Relaxed structures from a DFT study of atomic O adsorbed on Al/Rh-terminated RhAl(110) precovered with 5.9 O per nm²

They can include metastable forms and reference structures, such as a clean host or a free molecule. Learned potentials proposed many of the starting structures, and made any amorphous part.

A slab (Al32O7Rh32), relaxed in rev-vdW-DF2 with the first 32 atoms held:
71
Lattice="10.3569 0 0 -3.4523 9.7646 0 0 0 20" pbc="T T F"
Rh 0.863 1.221 6
Al 3.452 1.221 6
Rh 6.042 1.221 6
Al 8.631 1.221 6
Al 0 3.662 6
Rh 2.589 3.662 6
Al 5.178 3.662 6
Rh 7.768 3.662 6
Rh -0.863 6.103 6
Al 1.726 6.103 6
Rh 4.315 6.103 6
Al 6.905 6.103 6
Al -1.726 8.544 6
Rh 0.863 8.544 6
Al 3.452 8.544 6
Rh 6.042 8.544 6
Al 0 0 8.114
Rh 2.589 0 8.114
Al 5.178 0 8.114
Rh 7.768 0 8.114
Rh -0.863 2.441 8.114
Al 1.726 2.441 8.114
Rh 4.315 2.441 8.114
Al 6.905 2.441 8.114
Al -1.726 4.882 8.114
Rh 0.863 4.882 8.114
Al 3.452 4.882 8.114
Rh 6.042 4.882 8.114
Rh -2.589 7.324 8.114
Al 0 7.324 8.114
Rh 2.589 7.324 8.114
Al 5.179 7.324 8.114
Rh 0.861 1.221 10.203
Al 3.462 1.221 10.221
Rh 6.045 1.218 10.171
Al 8.637 1.217 10.205
Rh 2.615 3.644 10.229
Al 0.018 3.662 10.205
Al 5.181 3.653 10.221
Rh 7.769 3.675 10.2
Rh -0.884 6.118 10.177
Al 1.732 6.086 10.205
Rh 4.314 6.105 10.203
Al 6.897 6.109 10.204
Al -1.734 8.549 10.204
Rh 0.851 8.538 10.2
Al 3.458 8.539 10.205
Rh 6.035 8.549 10.221
Rh 2.566 0.004 12.141
Rh -0.853 2.45 12.14
Rh 0.877 4.873 12.143
Rh 6.03 4.903 12.141
Rh 2.584 7.311 12.14
Rh 7.757 7.331 12.143
Rh 7.653 0.081 12.164
Rh 4.448 2.347 12.191
Al 5.165 0.004 12.514
Al 6.896 2.453 12.514
Al 8.612 4.865 12.622
Al 0.01 7.347 12.622
Al 5.166 7.368 12.635
Al 6.859 9.762 12.635
Al 1.736 2.542 12.802
Al 3.361 4.84 12.802
O 1.144 1.013 13.508
O 7.998 3.448 13.523
O 4.605 5.908 13.508
O -1.145 6.303 13.5
O 1.142 8.398 13.523
O 5.651 8.82 13.555
O 3.117 3.289 13.65

A slab (Al32O7Rh32), relaxed in rev-vdW-DF2 with the first 32 atoms held:
71
Lattice="10.3569 0 0 -3.4523 9.7646 0 0 0 20" pbc="T T F"
Rh 0.863 1.221 6
Al 3.452 1.221 6
Rh 6.042 1.221 6
Al 8.631 1.221 6
Al 0 3.662 6
Rh 2.589 3.662 6
Al 5.178 3.662 6
Rh 7.768 3.662 6
Rh -0.863 6.103 6
Al 1.726 6.103 6
Rh 4.315 6.103 6
Al 6.905 6.103 6
Al -1.726 8.544 6
Rh 0.863 8.544 6
Al 3.452 8.544 6
Rh 6.042 8.544 6
Al 0 0 8.114
Rh 2.589 0 8.114
Al 5.178 0 8.114
Rh 7.768 0 8.114
Rh -0.863 2.441 8.114
Al 1.726 2.441 8.114
Rh 4.315 2.441 8.114
Al 6.905 2.441 8.114
Al -1.726 4.882 8.114
Rh 0.863 4.882 8.114
Al 3.452 4.882 8.114
Rh 6.042 4.882 8.114
Rh -2.589 7.324 8.114
Al 0 7.324 8.114
Rh 2.589 7.324 8.114
Al 5.179 7.324 8.114
Rh 0.837 1.239 10.228
Al 3.434 1.221 10.205
Rh 6.041 1.208 10.2
Al 8.628 1.23 10.221
Al -0.009 3.661 10.221
Rh 2.592 3.662 10.203
Al 5.172 3.666 10.205
Rh 7.764 3.665 10.171
Rh -0.851 6.109 10.2
Al 1.734 6.097 10.204
Rh 4.321 6.098 10.22
Al 6.898 6.107 10.205
Rh 0.884 8.529 10.178
Al 3.46 8.538 10.204
Rh 6.043 8.542 10.202
Al -1.732 8.561 10.204
Rh 2.575 0.01 12.143
Rh 4.306 2.433 12.14
Rh 0.885 4.879 12.141
Rh -2.584 7.336 12.139
Rh 2.601 7.316 12.143
Rh 4.327 9.744 12.141
Rh 9.361 2.536 12.191
Rh 6.155 4.801 12.164
Al 6.913 2.429 12.514
Al -1.714 4.878 12.514
Al 5.197 0.016 12.623
Al 3.498 4.884 12.637
Al -0.01 7.302 12.622
Al 5.191 7.278 12.635
Al 0.092 0.044 12.801
Al 1.717 2.343 12.803
O 5.811 1.434 13.523
O 2.307 3.871 13.511
O -1.14 6.248 13.523
O 1.148 8.342 13.502
O 5.755 8.739 13.507
O 4.706 5.826 13.555
O 0.335 1.595 13.65

A slab (Al32O6Rh32), relaxed in rev-vdW-DF2 with the first 32 atoms held:
70
Lattice="10.3569 0 0 -3.4523 9.7646 0 0 0 20" pbc="T T F"
Rh 0.863 1.221 6
Al 3.452 1.221 6
Rh 6.042 1.221 6
Al 8.631 1.221 6
Al 0 3.662 6
Rh 2.589 3.662 6
Al 5.178 3.662 6
Rh 7.768 3.662 6
Rh -0.863 6.103 6
Al 1.726 6.103 6
Rh 4.315 6.103 6
Al 6.905 6.103 6
Al -1.726 8.544 6
Rh 0.863 8.544 6
Al 3.452 8.544 6
Rh 6.042 8.544 6
Al 0 0 8.114
Rh 2.589 0 8.114
Al 5.178 0 8.114
Rh 7.768 0 8.114
Rh -0.863 2.441 8.114
Al 1.726 2.441 8.114
Rh 4.315 2.441 8.114
Al 6.905 2.441 8.114
Al -1.726 4.882 8.114
Rh 0.863 4.882 8.114
Al 3.452 4.882 8.114
Rh 6.042 4.882 8.114
Rh -2.589 7.324 8.114
Al 0 7.324 8.114
Rh 2.589 7.324 8.114
Al 5.179 7.324 8.114
Rh 0.856 1.218 10.195
Al 3.46 1.228 10.225
Rh 6.046 1.209 10.17
Al 8.644 1.213 10.221
Rh 2.611 3.644 10.235
Al 0.025 3.66 10.214
Al 5.18 3.66 10.237
Rh 7.779 3.667 10.168
Rh -0.878 6.121 10.168
Al 1.741 6.092 10.207
Rh 4.327 6.092 10.224
Al 6.889 6.107 10.212
Al -1.737 8.55 10.208
Rh 0.841 8.544 10.201
Al 3.462 8.528 10.21
Rh 6.04 8.548 10.225
Rh 2.544 0.025 12.15
Rh 7.656 0.062 12.186
Rh 4.452 2.337 12.207
Rh 9.427 2.53 12.194
Rh 6.182 4.812 12.195
Rh 0.888 4.883 12.157
Rh -2.59 7.323 12.151
Rh 2.599 7.299 12.154
Al 6.926 2.434 12.369
Al -1.703 4.867 12.502
Al 1.703 9.752 12.495
Al 0.012 7.37 12.616
Al 6.839 9.754 12.611
Al 5.145 7.306 12.661
Al 1.74 2.589 12.784
Al 3.422 4.892 12.834
O 1.055 1.092 13.468
O -1.102 6.258 13.472
O 1.152 8.394 13.532
O 5.677 8.767 13.544
O 3.134 3.314 13.63
O 4.781 5.8 13.56
